Calculated properties

crystal  space group  functional  Hf-site Vzz [×10²¹ V/m²]  η of the EFG at Hf  unsigned quadrupole coupling constant (QCC) of Hf [MHz]  Hf NQR frequency ν_NQR (highest line) [MHz]
monoclinic Hf₂Ni₃Al₉  C2/c  r2SCAN  -8.10  0.70  660  134